Simulation summary

r2SCAN on HSE06 geometries gives the Mg-vacancy pair (Mg_Ti–v_O) in tetragonal STO (charge +1, spin 1/2, on the O site with 4 Sr and 2 Ti at a mean 2.49 Å, about C1 symmetry, nucleus: O with 2 Ti at 1.90 to 2.05 Å and 2 Sr at 2.62 to 2.68 Å, 2.85 Å from the atom with the most spin) (remark: this charge is never the stable one; some of the distortion may be the host's own; in a test radical the isotropic part was over 25% off the all-electron value) an isotropic ¹⁷O hyperfine constant A_iso of -7.18 MHz and an electron–nuclear dipolar coupling constant T for ¹⁷O (A∥ = A_iso + 2T) of -6.99 MHz.
LC-ωPBE-D3(BJ)/SMD//B3LYP-D4 gives the splitting of the Si–N linkage of Si(OSiH3)(NH2)2-NHSiH3 (a molecular model of silicon oxynitride) by the H2F3⁻ anion in aqueous media (3 extra explicit H2O, [etchant] = 1 M, associative pathway) (remark: this method missed its lab check; probably overstates the barrier, as another protonated group would leave first; ωB97M-V's Si-N barriers are far below those from measured etch rates) a Gibbs free energy of activation ΔG‡ at 25 °C for the greatest climb from the reactants or any previously reached minimum of 61.5 kJ mol⁻¹ and a log10 of the Eyring rate constant per bond (s⁻¹) at 25 °C and 1 M etchant of 2.0.
binary-encounter-Bethe (BEB) theory on G0W0 levels//ωB97X-D3(BJ) gives gaseous Hf(SiH3)Cl3 (name: trichloro(silyl)hafnium) (remark: not checked against measurements) a total electron ionization cross section at 10 eV of 0.0336 Å², a total electron ionization cross section at 12 eV of 0.411 Å², a total electron ionization cross section at 15 eV of 2.96 Å², a total electron ionization cross section at 20 eV of 7.94 Å², a total electron ionization cross section at 30 eV of 14.1 Å² and a total electron ionization cross section at 50 eV of 18.4 Å².
RPBE//rev-vdW-DF2 gives the reaction Hf(NH2)(Cp)* → Hf(NH2)* + (Cp)* on Hf/N-terminated HfN(100) (remark: the saddle has no imaginary mode on a rigid slab; close to its periodic image, so may depend on the cell's size; DFT didn't follow the whole path) an activation energy (Ea) relative to the adsorbed reactant state of 1.96 eV.
r2SCAN+rVV10 on r2SCAN geometries gives an W-atom interstitial in amorphous SiCN:H film material with hydrogen concentration of 39 at.% (EF halfway between the valence and conduction band edges) (remark: not checked against measurements; the glass is a bond-switching model; no lower charge was tried) a minimum-energy charge state q of 0.00 e.
LAK on r2SCAN geometries gives an In atom (bonded to 6 O at 2.15 to 2.26 Å) in a-In-Ga-O (cation ratio In:Ga = 1:1) (no defects, quench #6) (remark: such values missed their lab check, which had only other elements; a learned potential made the glass) a C_Q(¹¹⁵In) of 208 MHz.
r²SCAN gives an O atom (bonded to 2 In and 1 Ga; 2.52 Å from the defect) at an O vacancy (charge +2; the missing O was bonded to 2 In and 2 Ga; nearest metals Ga at 2.1 Å, In at 2.3 Å, Ga at 2.4 Å, In at 2.7 Å and Ga at 3.3 Å) in amorphous In-Ga-Zn-O (In:Ga:Zn = 2:3:1) (remark: such values missed their lab check; a learned potential made the glass) a NQCC C_Q for ¹⁷O of 4.99 MHz and a η (EFG) of 0.29.
ωB97M-V//ωB97X-D3(BJ) gives the gas-phase dissociation NbF5(thf)⁺ (in loosely held pieces) → NbF5 + THF⁺ (thf: tetrahydrofuran) (remark: not checked against measurements) a ΔE of dissociation at 0 K of 0.33 eV.
ωB97X-D3(BJ) gives the gas-phase ligand exchange AlH(CH3)2 + SnCl4 → AlH(CH3)Cl + Sn(CH3)Cl3 a d(Al–Cl) of the new bond in the first product of 2.10 Å, a Mayer bond index for the Al-Cl bond formed in the first product of 1.16, a Hirshfeld partial charge on the Al atom of the first product of 0.55 e, a distance between the newly bonded Sn and C atoms in the second product of 2.10 Å, a Mayer's bond order for the new tin-carbon bond in the second-listed product of 1.08 and a Sn Hirshfeld charge (product 2) of 0.56 e.
r2SCAN ΔSCF on r2SCAN+rVV10 geometries predicts that a C atom (in C4H9S; bonded to 2 H and 2 C; 2.7 Å above the adsorbate-free surface's top heavy atom) of reacted BuSH (split into C4H9S (on Zr) and H (on O)) on bare monoclinic ZrO2(-111) (coverage 0.75 per nm²) (remark: not checked against measurements; other products may be lower) has a core-level C 1s binding-energy shift (relative to C bonded to 2 H and 2 C in gaseous BuSH, 1.52 and 1.53 Å from its heavy neighbours) of -0.99 eV, an initial-state part of the C 1s shift (relative to C bonded to 2 H and 2 C in gaseous BuSH, 1.52 and 1.53 Å from its heavy neighbours) of 0.11 eV and a final-state (screening) part of the C 1s shift (relative to C bonded to 2 H and 2 C in gaseous BuSH, 1.52 and 1.53 Å from its heavy neighbours) of -1.10 eV.
RPBE on rescaled r2SCAN geometries predicts that a freestanding 1.19-nm-thick (110)-oriented thin film of ScAl (Pm-3m, cubic) (5-layer slab) (remark: this method missed its lab check on elements' work functions) has a WF of 3.61 eV.
harmonic transition-state theory on rev-vdW-DF2 gives the reaction Ti(CH2)(CH3)Cp2* → Ti(CH3)Cp2* + CH2* on Si/Ti-terminated Ti5Si3(0001) (remark: this method missed its lab check on barriers; a bond is so stretched that an adsorbate may be little more than its pieces; the program warned about an electronic state; an adsorbate's ring lies on the surface, and has nearly left its metal; the barrier may be far too high, as the path may not begin at the reactant's lowest pose) a log10 of the forward rate constant in s⁻¹ at 200 °C of 0.2, a log10 of the forward rate constant in s⁻¹ at 300 °C of 2.4 and a log10 of the forward rate constant in s⁻¹ at 400 °C of 3.9.
LAK on r2SCAN geometries predicts that an O atom (bonded to 1 In and 3 Zn; 2.98 Å from the defect) at an O vacancy holding one H (charge +1; as H on metal; the missing O was bonded to 2 In and 2 Zn; nearest metals Zn at 1.9 Å, In at 2.2 Å, In at 2.4 Å, Zn at 2.7 Å and Zn at 3.6 Å) in a-In-Zn-O (cation ratio In:Zn = 1:5) (remark: such values missed their lab check; a learned potential made the glass) has a NQCC C_Q for ¹⁷O of 2.02 MHz.
LAK on r2SCAN geometries predicts that an O atom (bonded to 3 In and 1 Ga at 1.94 to 2.35 Å) in a-In-Ga-O (cation ratio In:Ga = 2:1) (no defects, quench #7) (remark: such values missed their lab check; a learned potential made the glass) has a NQCC C_Q for ¹⁷O of 3.29 MHz.
transition-state theory on HSE06-D3(BJ)//r2SCAN+rVV10 predicts that the reaction O-AlMe(OiPr)* + N2H4 → O-Al(OiPr)(NHNH2)* + CH4 (co-reactant's ligand exchange; following O-H* + AlMe2(OiPr) → O-AlMe(OiPr)* + CH4; the grafted Al is bonded to one O and one OH of the surface) on (101) surface of α-cristobalite SiO2 with 4.9 Q³ silanols per nm² (simulation box cross-sectional area: 1.63 nm2) (remark: r2SCAN+rVV10 missed its lab check on barriers) has a log_10 k(400 °C) for barrier crossing by the adsorbed reactant (k in s⁻¹) of 2.2.
HSE06-D3(BJ)//r2SCAN+rVV10 predicts that the etch step (*Si)SiCl3 → *SiCl + SiCl2(g) (SiCl2 leaving; once the site has reacted with 2 HCl) on (100) surface of Si0.5Ge0.5 in the 2×1 reconstruction with one Cl at each end of every dimer (at the Si coordinated before reaction to three Cl (2.04, 2.04, 2.04 Å) and one Si (2.38 Å), the 2.04 Å and 2.38 Å bonds breaking, 1.22 nm² cell) (remark: r2SCAN+rVV10 missed its lab check on barriers; includes the strain of a crowded layer; one random arrangement of the alloy) has an energy barrier of 1.68 eV.
LAK on r2SCAN geometries gives Y-doped ZnO (P63mc, 1.39% of Zn sites substituted, 5.9×10²⁰ cm⁻³) (periodically doped with neutral impurities, r2SCAN cell parameters from before doping, excluding SOC) (remark: not checked against measurements) a VBM energy of the doped crystal relative to the pristine VBM, after alignment at the host cores of -0.015 eV, a fraction of spectral weight preserved at the valence band edge of 96 %, a VBM weight on Y of 0.0 %, a CBM shift upon doping, with host-core alignment of 0.015 eV, a remaining spectral weight at the bottom of the conduction band of 98 % and an Y character of the CBM of 1.0 %.
rev-vdW-DF2 predicts that surface reaction Al(CH3)3* → Al(CH3)2* + CH3* over Al-terminated D0_23-ZrAl3(110) (remark: this method puts whole depositions too far uphill) has a ΔEr (each adsorbed species calculated separately) of 0.03 eV.
r2SCAN ΔSCF on r2SCAN+rVV10 geometries predicts that a C atom (bonded to H, 2 C and Co, and to Ir of the surface) of intact adsorbed CoCp2 on clean Ir(111) surface (coverage 0.98 × 10¹⁴ cm⁻²) (remark: its lab check passed, but had no case like this; partly dissociated, with a bond stretched by over 18%; may be in another magnetic state) has an EB(C 1s) (EF = 0, calibrated to one experimental line) of 284.11 eV.
GGA-PBEsol gives the band of the bend of OH bonded to two Zn (one mode per cell) at the reacting site after the step O-H* + O-MoO2Cl* → (O)2MoO2* + HCl (earlier: MoO2Cl2 binds at O-H and loses Cl as HCl) on OH-terminated amorphous InGaZnO4 (6.9 OH nm⁻²) (computational cell 1.2 nm² in area) (remark: not checked against measurements; one small patch, and a learned potential made the glass; the product may have lower forms) an out-of-plane IR intensity per cell of 6.9 km/mol.
HSE06 gives the Sc-N pair (Sc_Ga–N_i) in wurtzite gallium nitride (charge +2, spin 1/2, about Cs symmetry, nucleus: Ga with 4 N at 1.92 to 1.97 Å, 4.68 Å from the atom with the most spin, mean of 2 alike) (remark: the isotropic part lacks core polarization) a ⁶⁹Ga isotropic hyperfine coupling of 3.69 MHz and an anisotropic part (A∥ − a_iso)/2 of the ⁶⁹Ga hyperfine interaction of 0.76 MHz.
LDA gives the SnSSe/PtSe2 heterobilayer (SnSSe on top, ordered S-Sn-Se from the bottom) under interlayer sliding from AbC AcB to AbC BaC stacking (atomic planes listed from the bottom, A/B/C for anions, layers strained to share one in-plane unit cell) (remark: not checked against measurements) a lattice constant of 3.687 Å.
B2GP-PLYP-D3(BJ)//ωB97X-D3(BJ) gives the gas-phase dissociation W(CO)5(thf) → W(CO)5 + THF (thf: tetrahydrofuran) (remark: not checked against measurements) a bond dissociation energy at 0 K of 1.44 eV.
transition-state theory with Eckart tunneling on ωB97M-V//ωB97X-D3(BJ) predicts that the gas-phase reaction Hf(CH3O)(MeCp)2(CH3) + cyclo[OSiH2OSiH2] → Hf(OSiH2OSiH2(cyclo[C(CH3)CHCHCHCH]))(CH3O)(MeCp)(CH3) (second reactant: a molecular model of a siloxane ring of two Si; surface modeled: silica) (remark: not checked against measurements) has a common logarithm of the high-pressure limiting rate coefficient in cm³ molecule⁻¹ s⁻¹ at 100 °C of -24.9, a common logarithm of the high-pressure limiting rate coefficient in cm³ molecule⁻¹ s⁻¹ at 200 °C of -22.9, a common logarithm of the high-pressure limiting rate coefficient in cm³ molecule⁻¹ s⁻¹ at 300 °C of -21.5 and a common logarithm of the high-pressure limiting rate coefficient in cm³ molecule⁻¹ s⁻¹ at 400 °C of -20.6.
r²SCAN predicts that polar orthorhombic (Pca21) Hf0.5Zr0.5O2 with Sr on 3.12% of the cation sites and compensating vacancies on 1.56% of the O sites ((001) thin film, in-plane biaxial strain -1%, one Zr16Hf15SrO63 quasirandom supercell, homogeneous ferroelectric switching with the path passing through the tetragonal polymorph) (remark: not checked against measurements) has an activation barrier for ferroelectric switching of 63.3 meV per formula unit, a ΔE between final and initial polarization states, E_final − E_initial, with dopants kept on their original sites of 31.1 meV per formula unit and a half the switched polarization along c of 49.9 μC cm⁻².
rev-vdW-DF2 gives the reaction Pt(CH3)2(cod)* + O* → Pt(CH2)(CH3)(cod)* + OH* on Pt(111) (cod: 1,5-cyclooctadiene) (remark: this method puts whole depositions too far uphill; an adsorbate's ring lies on the surface, and has nearly left its metal) a ΔEr (each adsorbed species calculated separately) of -0.13 eV.
r²SCAN predicts that Mo substituting for Ga (Mo_Ga) in monoclinic gallium(III) oxide (6-coordinate Ga site, mean Ga–O bond length 2.00 Å, spin-only moments 0 μB (charge +3) and 1 μB (charge +2), charge +3 in a higher-lying local minimum) (remark: this method missed its lab check) has a (3+/2+) level relative to the valence band maximum of 0.51 eV and a (3+/2+) level's depth below the conduction band minimum of 2.51 eV.
HSE06-D3(BJ)//r2SCAN+rVV10 predicts that the reaction H2Se(g) → SeH* + H* (dissociative adsorption; SeH goes to the Ge adatom and H to the Ge rest atom) at an adatom and the nearest rest atom (bare Ge and bare Ge) on clean Ge(111)-(2×2) adatom reconstruction (slab model with a 1.66 nm² lateral cell) (remark: not checked against measurements) has an E_ads of the unreacted molecule (negative = bound) of -0.46 eV and a ΔE_rxn from the separated reactants to the product of -1.47 eV.
PBEsol on HSE06 geometries predicts that the Mg-Ti pair (Mg_Hf–Ti_Hf) in ferroelectric orthorhombic hafnia (charge -1, spin 1/2, about C1 symmetry, nucleus: Ti with 7 O at 1.78 to 2.52 Å, part of the defect, 3.53 Å from the atom with the most spin) (remark: this charge is never the stable one; the electron may be partly the host's own) has a spin density integrated over the atom's Voronoi cell of -0.001 electrons.
LDA gives TiO2 in the rutile structure with Ti partially replaced by Y and V (1 and 1, respectively, in 16 formula units) (lowest-energy configuration found, relaxed to zero stress, space group P1, ideal rutile axes with a ≤ b, single domain at 0 K and constant strain) (remark: the same calculation in r2SCAN+rVV10 missed its lab check; the rutile cell can't hold a distortion that may lower it; the cell is polar, so this may be a frozen ferroelectric's response; undoped rutile TiO2 comes out much too soft) an average static dielectric constant of 206, a static dielectric constant ε0 in the a direction of 174, a static κ along the b axis of 168 and a zero-frequency relative permittivity for E ∥ c of 276.
RPBE on r2SCAN+rVV10 geometries predicts that a short-circuited CoSi2(111)/Ga0.67Sc0.33N(0001)/CoSi2(111) capacitor with a wurtzite film and Si-terminated electrodes (8 cation monolayers, zigzag cation ordering, C1 (fluorite) CoSi2 electrodes strained to the film's in-plane lattice, abrupt single-domain) (remark: the same calculation in r2SCAN+rVV10 missed its lab check; includes any change in the interface's bonding) has a ΔφBn on switching P from pointing toward the electrode to pointing away from it of -0.59 eV.
r2SCAN-D4/SMD//B3LYP-D4 gives the aqueous oxidation of the Si-Ge bond of SiH2-Ge on an edge of a ten-atom cage cut from silicon and capped with H, as on a (100) face, with Si elsewhere (a cluster model of SiGe) by peracetic acid (3 extra explicit waters, c(etchant) = 1 mol/L, oxidation in one step) (remark: this method missed its lab check) a Gibbs free energy of the reactant complex relative to the separated reactants at 25 °C of 24.7 kJ mol⁻¹ and a Gibbs energy ΔG of the post-reactive complex relative to the reactants at infinite separation (25 °C) of -365.7 kJ mol⁻¹.